First-principles data

Formula  Case  Method  Remark  Result
Cu2O(100) slab with 5.6 bridge-bonded OH per nm² (native Cu oxide model)  Mo(CO)6 adsorbed, 1.43 nm² cell, gas at 10 Pa  transition-state theory on rev-vdW-DF2//r2SCAN+rVV10  not checked against measurements  log10 of the equilibrium fractional coverage by the intact molecule at 250 °C, ignoring reactions -9.9
amorphous WO3 surface bearing 4.1 OH groups per square nanometer, a model of the native oxide on W metal  HfCl4 adsorbed on a full inhibitor layer of bis(dimethylamino)dimethylsilane (bound by SiMe2(NMe2)2 + 2 H* → SiC4H13N* + C2H7N; 2.0 per nm²), 1.46 nm² cell, gas at 10 Pa  transition-state theory on HSE06-D3(BJ)//r2SCAN+rVV10  not checked against measurements; one patch of a glass that a learned potential made; other bonds change too; with estimated vibrations  log10 of the equilibrium fractional coverage by the intact molecule at 250 °C, ignoring reactions -0.4
amorphous SiO2 with 4.1 OH/nm²  RuO4 adsorbed on a full inhibitor layer of CF3COOH (bound by CF3COOH + OH* → C2O2F3* + H2O; 3.4 per nm²), 1.45 nm² cell, gas at 10 Pa  transition-state theory on HSE06-D3(BJ)//r2SCAN+rVV10  not checked against measurements; one patch of a glass that a learned potential made; the slab has a lower form; with estimated vibrations  log10 of the equilibrium fractional coverage by the intact molecule at 250 °C, ignoring reactions -8.5
bare (110) face of molybdenum  MoO2Cl2 adsorbed on a full inhibitor layer of butyl(dimethylamino)dimethylsilane (bound by SiMe2(nBu)(NMe2) → SiC8H20N* + ½ H2; 2.0 per nm²), less one molecule per cell,, 1.54 nm² cell, gas at 10 Pa  transition-state theory on optB88-vdW//r2SCAN+rVV10  not checked against measurements; with estimated vibrations  log10 of the equilibrium fractional coverage by the intact molecule at 400 °C, ignoring reactions 0.0
hydroxylated monoclinic ZrO2(-111), with 4.5 bridging OH per nm²  HfCl4 adsorbed on a full inhibitor layer of acetylacetone (enol) (bound by Hacac + OH* → C5H7O2* + H2O; 3.0 per nm²), less one molecule per cell,, 1.33 nm² cell, gas at 10 Pa  transition-state theory on ωB97M-V//r2SCAN+rVV10  not checked against measurements; the reference layer relaxed to a lower form; with estimated vibrations  log10 of the equilibrium fractional coverage by the intact molecule at 250 °C, ignoring reactions 0.0
AlN(0001) with 0.75 ML NH2 + 0.25 ML NH3 on the surface Al atoms  MoOF4 adsorbed, 1.00 nm² cell, gas at 10 Pa  transition-state theory on HSE06-D3(BJ)//r2SCAN+rVV10  not checked against measurements; includes a surface proton's move; the polar slab has an unscreened field  log10 of the equilibrium fractional coverage by the intact molecule at 250 °C, ignoring reactions -4.0
bare Ru(0001)  RuO4 adsorbed on a full inhibitor layer of bis(dimethylamino)dimethylsilane (bound by SiMe2(NMe2)2 → SiC6H17N2* + ½ H2; 1.9 per nm²), 1.57 nm² cell, gas at 10 Pa  transition-state theory on r2SCAN+rVV10  not checked against measurements; the adsorbed precursor is ionized, so this holds only at about one per cell; with estimated vibrations  log10 of the equilibrium fractional coverage by the intact molecule at 250 °C, ignoring reactions 0.0
bare (0001) face of cobalt  tricarbonyl(trimethylenemethane)ruthenium adsorbed on a full inhibitor layer of acetylacetone (enol) (bound by Hacac → C5H7O2* + ½ H2; 2.7 per nm²), 1.47 nm² cell, gas at 10 Pa  transition-state theory on optB88-vdW//r2SCAN+rVV10  not checked against measurements; with estimated vibrations  log10 of the equilibrium fractional coverage by the intact molecule at 250 °C, ignoring reactions -8.4